Computed values

Ge by PBEsol (remark: doubtful: it includes the strain energy of another functional's geometry) => E − E_lonsdaleite -17.01 meV/atom
Si-III by PET-OMat-S (machine-learned potential) => E − E_lonsdaleite 148.8 meV/atom